Calculated properties

Compound & Space group & Functional & Result & experiment \\
\hline
Cd(NO3)2·4H2O & Fdd2 & r2SCAN+rVV10 & elastic stiffness C44 15.4 GPa; elastic stiffness C55 10.7 GPa; elastic stiffness C66 11.6 GPa & - \\
GaSn5 & No. 65 & DFT-r2SCAN & mean Bader basin volume V_Bader of Ga 21.0 Å³; mean Bader basin volume V_Bader of Sn 26.8 Å³ & - \\
Fe2Pt9Ga & No. 123 & DFT-r2SCAN & avg. Bader charge (Fe) 1.06 e; avg. Bader charge (Pt) -0.35 e; avg. Bader charge (Ga) 0.98 e & - \\
Sr2InSbTe5 & No. 36 & r2SCAN+rVV10 & hole mass along the a-axis 0.24 m_e; effective mass of holes in the c direction 0.27 m_e; b-axis hole mass mh,b 5.0 m_e & - \\
ScHfZr & No. 107 & DFT-r2SCAN & shortest Hf–Hf distance 3.11 angstrom; shortest Sc–Sc distance 3.11 angstrom; shortest Zr–Zr distance 3.11 angstrom & - \\
RbSn(SO4)2 & No. 147 & DFT-HSE06 & computed band gap 1.21 eV & - \\
Sc3MgCu2 & No. 123 & DFT-r2SCAN & scandium 3d occupation number per atom 2.0; centre of gravity of the occupied Sc 3d states with respect to the Fermi energy -1.65 eV; copper 3d occupation number per atom 9.7; centre of gravity of the occupied Cu 3d states with respect to the Fermi energy -3.42 eV & - \\
Ta6VFe5 & Cmmm & DFT-r2SCAN & tantalum 5d occupation number per atom 4.0; centre of gravity of the occupied Ta 5d states with respect to the Fermi energy -2.61 eV; vanadium 3d occupation number per atom 4.0; centre of gravity of the occupied V 3d states with respect to the Fermi energy -1.43 eV; iron 3d occupation number per atom 6.8; centre of gravity of the occupied Fe 3d states with respect to the Fermi energy -2.20 eV & - \\
B2 tin(II) telluride & - & r2SCAN+rVV10 & avg. Bader charge (Sn) 0.62 e; avg. Bader charge (Te) -0.62 e & - \\
Na2YReN4 & No. 24 & DFT-r2SCAN & NN Re–N separation 1.80 angstrom; NN Y–N separation 2.28 angstrom; NN Na–N separation 2.31 angstrom & - \\
RbWBr6 & No. 15 & r2SCAN+U+rVV10 & avg. Bader charge (Rb) 0.87 e; avg. Bader charge (W) 2.01 e; avg. Bader charge (Br) -0.48 e & - \\
PS & No. 14 & r2SCAN+rVV10 & ΔEf -0.18 eV/atom & P4S4 (phase not stated): formation enthalpy -170.5 kJ/mol (298 K) \\